Simulation summary

PET-OMat-S (machine-learned potential) gives orthorhombic GaAl3 (Cmmm) a cell volume per atom of 17 Å^3/atom.
GGA-PBEsol gives rhombohedral YSc2InN4 (R3m) a calculated Eg of 0.7 eV.
r²SCAN gives a sheet of VCrCl6 a maximum local spin moment of 2.954 Bohr magnetons.
GGA-PBE gives rhombohedral BaSnO3 (R32) a calculated density of 6.113 g/cc, a mean nearest-neighbour distance of 2.216 Å, a unit-cell edge length a of 6.224 Å, a unit-cell parameter c of 14.77 Å and a Ba-site bond length averaged over the 6 nearest neighbours of 2.735 Å. As measured, BaSnO3 (cubic, Pm-3m) has a density of 7.24 g/cm³ (298 K).
MACE-MPA-0 (machine-learned potential) predicts that monoclinic TaIrO4 (P21/c) has a G_VRH of 91.30 GPa, a VRH Young's modulus of 245.4 GPa, a Hill-averaged Poisson ratio of 0.344, a longitudinal sound speed in the polycrystalline material of 5.803 km/s, an isotropic aggregate VS of 2.829 km/s and a Debye temperature from elastic constants of 430.7 K.
PET-OMat-S (machine-learned potential) predicts that cubic SrF2 (remark: without LO-TO splitting) has a highest phonon wavenumber at q = 0 (without LO–TO splitting) of 271 cm^-1. As measured, SrF2 (Fm-3m) has a highest zone-centre phonon of 383 cm⁻¹ (fluorite, 300 K).
GGA-PBEsol gives tetragonal Ba2NbSnO6 (P4/mmm) (ε_biax = +1.6% in the (110) plane) (remark: doubtful) a DOS within ~0.2 eV of EF of 0.112 states/eV per atom.
HSE06@PBE gives CdZn5O6 (P3m1) (at 8 GPa) a calculated Eg of 1.7 eV.
LDA gives body-centered cubic Na an incompressibility of 9 GPa. Measurements on Na (Im-3m) find a bulk modulus of 6.8 GPa (isothermal).
LDA gives trigonal Co5Ni3SiGe3 (P3m1) a magnetization M of 0.0 μB/atom.
PBE+U predicts that tetragonal Li2FeHfF8 (I-4) has a cell volume per atom of 11 Å^3/atom.
PET-MAD-S 1.6 (machine-learned potential) gives B2 MgSc (Pm-3m) (-1% uniaxial strain along [110]) a strain energy Es of 0.564 meV per atom and a uniaxial stress (+ tensile, − compressive) of -0.771 GPa.
SevenNet-0 (machine-learned potential) predicts that tetragonal TaAs (I41md) has a cell volume per atom of 18 Å^3/atom.
HSE06@PBE gives orthorhombic SnSiO4 (F222) (ε_biax = -2% in the (001) plane) a calculated Eg of 4.2 eV.
r²SCAN predicts that a sheet of PbCl2 has a valence band maximum below the vacuum level of 7.6 eV.
MACE-MPA-0 (machine-learned potential) gives orthorhombic Si4CGe3 (Amm2) a formation enthalpy of 0.2 eV/atom.